Calculated properties

compound, case, method, remark, transition level above valence band of GaN (+2/0) [eV]
an N vacancy with added H near the interface of Si3N4 on the polar faces of GaN, "1.4 Å into the amorphous Si3N4 from interface 2, the N face, (000-1), of GaN against Si3N4", TASK, one site in one model; the passivant doesn't stay bonded at the defect; its depth differs with its charge; the same calculation in HSE06 missed its lab check, 2.22